Computed values

According to r2SCAN+rVV10, W(110) on TaN(001) (rock salt structure) has an angle of contact of 90.0 degrees and an interface distance d_int of 2.24 Å.